First-principles data

YCrCo6 in P4/mmm by GGA-PBEsol (remark: doubtful) → bulk modulus 176 GPa
TaIrCuIn in F-43m by vdW-DF-C09 → bulk modulus 221 GPa